First-principles data

We ran ωB97X-D3(BJ) on the gas-phase adduct of MoI4 with SiH4 preceding oxidative addition to form MoH(SiH3)I4 (triplet multiplicity) and found that its ΔS(298 K, 1 bar) relative to separated reactants is -91.1 J/(mol K), its q_Hirshfeld (first reactant fragment) is 0.06 e and its spin density summed over the first reactant's atoms is 2.00.
We ran HSE06 on an Al-on-Ti substitution in rutile (TiO2) (charge +1, spin 1, about Cs symmetry, nucleus: O with 2 Ti at 1.90 to 2.01 Å and 1 Al at 1.91 Å, 2.68 Å from the atom with the most spin) (remark: the sign means little, as η is near 1) and found that its CQ(¹⁷O) is -1.96 MHz and its asymmetry parameter η is 0.97.
We ran rev-vdW-DF2//r2SCAN+rVV10 on the reaction O(surface) + 2 HCl(g) → 2 Cl(surface) + H2O(g) on chlorine-modified In2O3(111) (bixbyite, bare starting surface, 6.8 substitutions/nm², each replacing one O with 2 Cl) (in-plane supercell area: 1.78 nm2) (remark: not checked against measurements; a rebuilt layer, which a real surface needn't reach) and found that its mean reaction energy between zero coverage and this coverage is -1.47 eV and its ΔEr averaged over the coverage interval starting at 5.1 nm⁻² and ending at this coverage is -0.76 eV.
We ran r2SCAN+rVV10 on HNMe2 adsorbed on bare β-Mo2N(001) (coverage 0.69 per nm², intact) (remark: this method missed its lab check; the surface is metastable, as it has a lower form) and found that its energy of adsorption, negative when adsorption is favorable is -1.56 eV.
When a Mn-on-Si substitution in 4H-SiC (k configuration on the Si sublattice, M(q = 0) = 3 μ_B, M(q = -1) = 4 μ_B) is calculated with r²SCAN (remark: the carrier changes its orbital on the way; such barriers missed their lab check, and real ones can be far lower), the Marcus barrier for electron capture in charge state 0 is 0.50 eV and the Marcus barrier for hole capture in charge state -1 is 0.89 eV.
We ran transition-state theory on rev-vdW-DF2//r2SCAN+rVV10 on the reaction BuNH2 → C4H10N* + H* (by N-H scission, opening one of the surface's Si-O bonds; BuNH2 = butylamine) on amorphous SiO2 with a methylated surface, used as a model of SiOCH, having 2.8 Si-CH3 and 1.4 OH per square nanometer (1.45 nm² slab cell, gas phase at 10 Pa) (remark: this method missed its lab check on sticking probabilities; a lower path may exist; one patch of a glass that a learned potential made; the slab may have a lower form; with estimated vibrations) and found that its decadic logarithm of the rate coefficient in s⁻¹ for reaction out of the adsorbed state at 250 °C is -2.1.
When a F-on-O substitution next to an interstitial F atom in monoclinic ZrO2 [P21/c] (most favourable atomic arrangement for each defect charge) is calculated with DD-r2SCAN (remark: not checked against measurements), the relaxation volume for q = +1, EF at the VBM is 3.3 Å³ and the Ω_rel for q = +1 with EF at the conduction-band minimum is 3.6 Å³.
We ran PBE0-D3(BJ)//ωB97X-D3(BJ) on the gas-phase dissociative ionization e⁻ + GeO2 → GeO⁺ + O + 2 e⁻ (remark: not checked against measurements) and found that its thermodynamic threshold energy at 0 K is 13.61 eV.